Within r²SCAN, Li_Ta substitutional defect in amorphous Ta4N5 (mean over sites) (remark: not checked against measurements; a learned potential made the glass; only 1 site gave a value; sites were chosen for an easy hop of the host's atom) is found to have a barrier to hop into a neighbouring Ta vacancy of 0.35 eV and an activation energy of the vacancy hop relative to Ta's own (barrier difference less binding) of -0.37 eV. Within PBEsol on r2SCAN geometries, Ru_Ta substitutional defect in amorphous Ta4N (mean over sites) (remark: not checked against measurements; a learned potential made the glass; sites were chosen for an easy hop of the host's atom) is found to have a barrier to hop into a neighbouring Ta vacancy of 1.34 eV. Within r²SCAN, Zr_Ta substitutional defect in amorphous TaN (mean over sites) (remark: not checked against measurements; a learned potential made the glass; some hops don't start from their lowest state; sites were chosen for an easy hop of the host's atom) is found to have a barrier to hop into a neighbouring Ta vacancy of 0.94 eV. B_Ta substitutional defect in amorphous TaN (mean over sites) was studied in RPBE on r2SCAN geometries (remark: not checked against measurements; a learned potential made the glass; some hops don't start from their lowest state; sites were chosen for an easy hop of the host's atom), where its barrier to hop into a neighbouring Ta vacancy equals 1.74 eV.